{"formula": "RuCl2(CO)2 adsorbed on Ru(0001) precovered with 5.9 N per nm²", "case": "1.02 nm² cell", "xc": "rev-vdW-DF2", "shortest ruthenium-ruthenium bond from adsorbate to surface [Å]": 2.74, "shortest Cl-Ru distance (adsorbate Cl, surface Ru) [Å]": 2.42, "longest intra-adsorbate Ru-C bond length [Å]": 1.90, "d(C–O) in the adsorbate [Å]": 1.15, "d(Ru–Cl) in the adsorbate [Å]": 2.43}